Simulation summary

Q: What does r2SCAN-D4/SMD//B3LYP-D4 give for water attack on cluster-modeled InAs (In(OH)2(H2O)-AsH2) with In-As bond rupture in aqueous solution (hydrolysis pathway, in pure water, 3 extra water molecules treated explicitly) (remark: this method missed its lab check; the metal has fewer neighbors than in many solids, so may react far more easily than its film; the metal may hold too few waters; ωB97M-V's barriers on metals are below measured ones)?
A: The ΔG‡ at 25 °C (maximum rise in G from the reactants or any prior minimum) is 88.5 kJ/mol and the log₁₀(k_TST/s⁻¹) per bond (pure H₂O, 25 °C) is -2.7.